| compound | symmetry | method | result |
|---|---|---|---|
| Ag₄S₇Te | P1, No. 1 | DFT (PBEsol) | shear modulus (Hill average) 11.97 GPa; Young's modulus (Hill average) 31.88 GPa; highest zone-centre vibration of the computed cell 427.6 cm⁻¹; Poisson's ratio (Hill average) 0.332; longitudinal speed of sound in a polycrystal 3.064 km/s; transverse speed of sound in a polycrystal 1.537 km/s |
| Ca4MgSe5 | R-3m | SevenNet-l3i5 (machine-learned potential) | shear modulus (Hill average) 26.65 GPa; Young's modulus (Hill average) 68.03 GPa; elastic constant C11 83.51 GPa; elastic constant C12 33.84 GPa; elastic constant C13 34.52 GPa; elastic constant C33 83.57 GPa |
| GeRu₄Zr₃ | Im3̄m, No. 229 | PET-OMat-S (machine-learned potential) | shear modulus (Hill average) 82.91 GPa; Young's modulus (Hill average) 216.8 GPa; highest zone-centre vibration of the computed cell 247.9 cm⁻¹; energy of mixing from RuGe and RuZr in the Pm-3m structure -44.23 meV/atom; Poisson's ratio (Hill average) 0.308; longitudinal speed of sound in a polycrystal 5.618 km/s |
| ScIr2In | Fm-3m | PET-OMAD-S (machine-learned potential) | shear modulus (Hill average) 84.02 GPa; Young's modulus (Hill average) 219.2 GPa; elastic constant C11 256.8 GPa; elastic constant C12 151.4 GPa; elastic constant C44 114.9 GPa; Poisson's ratio (Hill average) 0.304 |
| Cu₂GeHgSSe₂Te | P1, No. 1 | PET-OMAD-S (machine-learned potential) | shear modulus (Hill average) 21.39 GPa; Young's modulus (Hill average) 57.45 GPa; Poisson's ratio (Hill average) 0.343; longitudinal speed of sound in a polycrystal 3.722 km/s; transverse speed of sound in a polycrystal 1.821 km/s; elastic Debye temperature 213.8 K |
| Br₄InNaTl₂ | P2/m, No. 10 | PET-MAD-S 1.6 (machine-learned potential) | shear modulus (Hill average) 7.31 GPa; Young's modulus (Hill average) 19.52 GPa; Poisson's ratio (Hill average) 0.335; longitudinal speed of sound in a polycrystal 2.371 km/s; transverse speed of sound in a polycrystal 1.181 km/s; elastic Debye temperature 121.4 K |
| PbSn2Se3 | P-3m1 | DFT (PBEsol) | shear modulus (Hill average) 31.59 GPa; Young's modulus (Hill average) 79.53 GPa; elastic constant C11 95.43 GPa; elastic constant C12 26.83 GPa; elastic constant C13 42.62 GPa; elastic constant C33 79.19 GPa |
| KRbS₄Sc₂ | P6̄m2, No. 187 | PET-OMAD-S (machine-learned potential) | shear modulus (Hill average) 31.74 GPa; Young's modulus (Hill average) 78.96 GPa; elastic constant C11 93.27 GPa; elastic constant C12 30.70 GPa; elastic constant C13 28.73 GPa; elastic constant C33 99.65 GPa |
| Al2B3N5 | Imm2 | DFT (r2SCAN) | shear modulus (Hill average) 206.9 GPa; Young's modulus (Hill average) 502.7 GPa; Poisson's ratio (Hill average) 0.214; Vickers hardness (empirical estimate) 31.25 GPa; longitudinal speed of sound in a polycrystal 12.88 km/s |
| BiGaInN | Pm, No. 6 | PET-OMat-S (machine-learned potential) | shear modulus (Hill average) 21.55 GPa; Young's modulus (Hill average) 55.46 GPa; Poisson's ratio (Hill average) 0.287; longitudinal speed of sound in a polycrystal 3.098 km/s; transverse speed of sound in a polycrystal 1.694 km/s; elastic Debye temperature 199.1 K |
| Al₃AsGa₃P₅ | P3m1, No. 156 | PET-MAD-S 1.6 (machine-learned potential) | shear modulus (Hill average) 47.34 GPa; Young's modulus (Hill average) 118.2 GPa; elastic constant C11 146.9 GPa; elastic constant C12 51.10 GPa; elastic constant C13 33.48 GPa; elastic constant C33 173.2 GPa |
| La₂NiSi₂Zn | Pmm2, No. 25 | PET-OMat-S (machine-learned potential) | shear modulus (Hill average) 39.09 GPa; Young's modulus (Hill average) 100.8 GPa; Poisson's ratio (Hill average) 0.289; longitudinal speed of sound in a polycrystal 4.736 km/s; transverse speed of sound in a polycrystal 2.579 km/s; elastic Debye temperature 307.7 K |
| In2Ga4AlSb7 | Imm2 | DFT (PBEsol) | shear modulus (Hill average) 26.62 GPa; Young's modulus (Hill average) 67.53 GPa; Poisson's ratio (Hill average) 0.269; Vickers hardness (empirical estimate) 4.020 GPa; longitudinal speed of sound in a polycrystal 3.935 km/s; transverse speed of sound in a polycrystal 2.214 km/s |
| C₃Ta₂Zr₄ | P3m1, No. 156 | SevenNet-0 (machine-learned potential) | shear modulus (Hill average) 53.61 GPa; Young's modulus (Hill average) 145.0 GPa; elastic constant C11 270.6 GPa; elastic constant C12 106.8 GPa; elastic constant C13 119.8 GPa; elastic constant C33 243.0 GPa |
| AuCuIn₄ | I422, No. 97 | PET-OMat-S (machine-learned potential) | shear modulus (Hill average) 4.40 GPa; Young's modulus (Hill average) 12.90 GPa; elastic constant C11 75.03 GPa; elastic constant C12 47.80 GPa; elastic constant C13 57.99 GPa; elastic constant C33 79.41 GPa |
| MgCd2Zn2S5 | Imm2 | PET-OMat-S (machine-learned potential) | shear modulus (Hill average) 22.72 GPa; Young's modulus (Hill average) 60.41 GPa; Poisson's ratio (Hill average) 0.329; longitudinal speed of sound in a polycrystal 4.790 km/s; transverse speed of sound in a polycrystal 2.416 km/s; elastic Debye temperature 283.4 K |
| AuHf₄Ir | P4/mmm, No. 123 | PET-OMat-S (machine-learned potential) | shear modulus (Hill average) 58.88 GPa; Young's modulus (Hill average) 155.8 GPa; elastic constant C11 216.4 GPa; elastic constant C12 113.1 GPa; elastic constant C13 120.3 GPa; elastic constant C33 182.9 GPa |
| AlMo₃PdTi₃ | R3, No. 146 | PET-MAD-S 1.6 (machine-learned potential) | shear modulus (Hill average) 83.77 GPa; Young's modulus (Hill average) 216.0 GPa; elastic constant C11 281.1 GPa; elastic constant C12 112.3 GPa; elastic constant C13 121.7 GPa; elastic constant C33 265.6 GPa |
| Hg2Zn2SeTe3 | P-4m2 | DFT (LDA) | shear modulus (Hill average) 19.17 GPa; Young's modulus (Hill average) 51.40 GPa; elastic constant C11 82.90 GPa; elastic constant C12 32.69 GPa; elastic constant C13 45.88 GPa; elastic constant C33 69.08 GPa |
| Se₅Te₂Zn₇ | R3m, No. 160 | Stillinger-Weber (force field) | shear modulus (Hill average) 32.15 GPa; Young's modulus (Hill average) 84.61 GPa; elastic constant C11 141.7 GPa; elastic constant C12 64.08 GPa; elastic constant C13 46.07 GPa; elastic constant C33 105.6 GPa |
| GaIn₄N₅ | Imm2, No. 44 | DFT (PBEsol) | shear modulus (Hill average) 59.80 GPa; Young's modulus (Hill average) 157.4 GPa; Poisson's ratio (Hill average) 0.316; Vickers hardness (empirical estimate) 9.030 GPa; longitudinal speed of sound in a polycrystal 5.716 km/s; transverse speed of sound in a polycrystal 2.962 km/s |
| IrMo₂Ni | I4/mmm, No. 139 | PET-OMat-S (machine-learned potential) | shear modulus (Hill average) 112.4 GPa; Young's modulus (Hill average) 295.5 GPa; elastic constant C11 337.8 GPa; elastic constant C12 240.3 GPa; elastic constant C13 215.4 GPa; elastic constant C33 375.1 GPa |
| PRhZr | F4̄3m, No. 216 | PET-OMat-S+D3(BJ) (machine-learned potential) | shear modulus (Hill average) 60.13 GPa; Young's modulus (Hill average) 161.3 GPa; elastic constant C11 227.2 GPa; elastic constant C12 140.8 GPa; elastic constant C44 75.05 GPa; Poisson's ratio (Hill average) 0.342 |
| CsIn₂KPb₂ | P4mm, No. 99 | hybrid DFT (HSE06) | shear modulus (Hill average) 7.15 GPa; Young's modulus (Hill average) 18.19 GPa; elastic constant C11 31.88 GPa; elastic constant C12 16.60 GPa; elastic constant C13 7.13 GPa; elastic constant C33 12.44 GPa |